First-principles data

Nb-Au-Al compound Nb2AuAl in P4/mmm / r2SCAN / states at the Fermi level 0.63 per eV per atom
Ca-Ga compound Ca5Ga6 in Cmmm / r2SCAN / shear modulus 18.2 GPa / Young's modulus 46.6 GPa / Poisson ratio 0.28 / density 3.69 g/cm³ / hydrostatic bulk modulus 27.1 GPa / universal anisotropy index 11
potassium trifluorochromate(II) (KCrF3) in P4/mmm / r²SCAN+U / field gradient Vzz (K) 1.32 ×10²¹ V/m² / field gradient's asymmetry (K) 0.00 / quadrupole coupling size (K) 1.92 MHz / highest NQR line (K) 0.962 MHz / field gradient Vzz (Cr) -9.44 ×10²¹ V/m² / field gradient's asymmetry (Cr) 0.00
Ba3Si2B6O16 in P-1 / HSE06 / calculated band gap 7.37 eV
barium tantalum sulfide BaTaS3 in P6_3/mmc / r2SCAN / quadrupole coupling size (Ta) 2371 MHz / highest NQR line (Ta) 508 MHz / field gradient Vzz (S) 0.91 ×10²¹ V/m² / field gradient's asymmetry (S) 0.60 / quadrupole coupling size (S) 1.52 MHz / highest NQR line (S) 0.806 MHz
SrAt2·2H2O in C2/c / r2SCAN / volume 18.5 Å³/atom
Ruddlesden-Popper Sr4Ru3O10 in I4/mmm, 99Ru Mössbauer spectrum / r2SCAN / mean isomer shift against Ru metal -0.30 mm/s
silver zinc fluoride Ag2Zn2F7 in P-1 / HSE06 / calculated band gap 0.83 eV